Simulation summary

Task: estimate the OFR2 result for tetragonal CrRh (space group P4/mmm, No. 123).
Answer: enthalpy of formation 0.00 eV atom⁻¹